At the VASP (PBEsol, Makov-Payne) level, threefold-coordinated oxygen vacancy adjacent to Ta in HfO₂ at Δμ(O) = −1 eV shows a thermal ionization energy of the first trapped electron of 1.72 eV, an E_opt of the first trapped electron of 2.85 eV and an EB of -0.530 eV.